[G0W0@ωB97X-D3(BJ)//ωB97X-D3(BJ)] gaseous SnCl3(OtBu), name: (tert-butoxo)trichlorotin (remark: not checked against measurements): binding energy of occupied level 14 (counted from the highest, with levels of like energy grouped) = 17.1 eV, binding energy of occupied level 15 (counted from the highest, with levels of like energy grouped) = 19.1 eV, binding energy of occupied level 16 (counted from the highest, with levels of like energy grouped) = 22.9 eV, binding energy of occupied level 17 (counted from the highest, with levels of like energy grouped) = 25.1 eV, binding energy of occupied level 18 (counted from the highest, with levels of like energy grouped) = 25.3 eV, binding energy of occupied level 19 (counted from the highest, with levels of like energy grouped) = 25.8 eV
[G0W0@ωB97X-D3(BJ)//ωB97X-D3(BJ)] gaseous SbMe2(NHtBu), name: (tert-butylamido)dimethylantimony (remark: not checked against measurements): binding energy of occupied level 14 (counted from the highest, with levels of like energy grouped) = 22.1 eV, binding energy of occupied level 15 (counted from the highest, with levels of like energy grouped) = 22.5 eV, binding energy of occupied level 16 (counted from the highest, with levels of like energy grouped) = 23.9 eV, binding energy of occupied level 17 (counted from the highest, with levels of like energy grouped) = 27.0 eV
[G0W0@ωB97X-D3(BJ)//ωB97X-D3(BJ)] gaseous InH(NMe2)2, name: bis(dimethylamido)hydridoindium (remark: not checked against measurements): binding energy of occupied level 14 (counted from the highest, with levels of like energy grouped) = 22.5 eV, binding energy of occupied level 15 (counted from the highest, with levels of like energy grouped) = 22.6 eV, binding energy of occupied level 16 (counted from the highest, with levels of like energy grouped) = 24.1 eV, binding energy of occupied level 17 (counted from the highest, with levels of like energy grouped) = 24.1 eV, binding energy of occupied level 18 (counted from the highest, with levels of like energy grouped) = 27.1 eV
[G0W0@ωB97X-D3(BJ)//ωB97X-D3(BJ)] gaseous GaCl2(OiPr), name: dichloro(isopropoxo)gallium (remark: not checked against measurements): binding energy of occupied level 14 (counted from the highest, with levels of like energy grouped) = 17.2 eV, binding energy of occupied level 15 (counted from the highest, with levels of like energy grouped) = 19.6 eV, binding energy of occupied level 16 (counted from the highest, with levels of like energy grouped) = 22.8 eV, binding energy of occupied level 17 (counted from the highest, with levels of like energy grouped) = 24.7 eV, binding energy of occupied level 18 (counted from the highest, with levels of like energy grouped) = 24.9 eV, binding energy of occupied level 19 (counted from the highest, with levels of like energy grouped) = 25.4 eV